Calculated properties

[DFT (r2SCAN)] (Y, W)-codoped t-ZrO2 (P42/nmc) with dopants on 12.5% and 6.25% of cation sites, respectively, fully relaxed, single Zr26Y4W2O64 SQS (remark: the same calculation in r2SCAN+rVV10 missed its lab check; the tetragonal cell is distorted, and is tetragonal only on average): mean static permittivity (at fixed strain) = 40.0, lowest principal static permittivity (at fixed strain) = 22.9, middle principal static permittivity (at fixed strain) = 43.4, highest principal static permittivity (at fixed strain) = 53.7